Computed values

Calculations on the (110) surface of fluorite-type CuAl<sub>2</sub> (film 16.4 angstroms in thickness) with DFT-PBEsol yield a N(E) within ~0.2 eV of E<sub>F</sub> of 0.329 states/eV per atom.